Computed values

At the r²SCAN+rVV10 level, Ru adatom (single) on Ru(0001), top layer Ru_3Pd in composition (remark: not checked against measurements; the added element's arrangement is assumed) shows a hopping diffusion barrier E_hop along the lowest-barrier direction of 1.248 eV.
According to DFT-PBEsol, a Ni adatom on W(100) (remark: the same calculation in r2SCAN+rVV10 missed its lab check on barriers) has a hopping diffusion barrier E_hop along the lowest-barrier direction of 1.220 eV and a surface exchange barrier of 1.496 eV.
At the r²SCAN+rVV10 level, a single adatom of Ru on Cu(100) with one quarter of its top-layer sites taken by Ge (remark: not checked against measurements; the adatom is metastable, as it's lower once it enters or rearranges the surface; functionals disagree on its spin; the added element's arrangement is assumed) shows a hopping diffusion barrier E_hop along the lowest-barrier direction of 0.972 eV and a surface exchange barrier of 0.269 eV.
At the DFT-PBEsol level, a P adatom on Mo(110) (remark: the same calculation in r2SCAN+rVV10 missed its lab check on barriers) shows a hopping diffusion barrier E_hop along the lowest-barrier direction of 0.845 eV.
At the r²SCAN+rVV10 level, an O adatom on Ta(110) (remark: this method missed its lab check on barriers) shows a hopping diffusion barrier E_hop along the lowest-barrier direction of 0.594 eV.